DFT results

formula; space group; system; theory; remark; ⁹¹Zr dipolar hyperfine term T (A∥ = a_iso + 2T) [MHz]
monoclinic ZrO2; P2_1/c; Si(Zr)–Ca(Zr) pair, charge -1, spin 1/2, about C1 symmetry, nucleus: Zr with 7 O at 2.07 to 2.26 Å, 2.26 Å from the atom with the most spin; PBEsol on HSE06 geometries; "this charge is never the stable one; the isotropic part lacks core polarization"; -0.24
ZrHfO4; Pc; Sr(Hf)–Sc(Hf) pair, polar orthorhombic phase, Hf and Zr in alternate (001) planes, charge 0, spin 1/2, about C1 symmetry, nucleus: Zr with 7 O at 2.01 to 2.29 Å, 4.04 Å from the atom with the most spin; PBEsol on HSE06 geometries; "a lower, rearranged state exists; the isotropic part lacks core polarization"; -6.05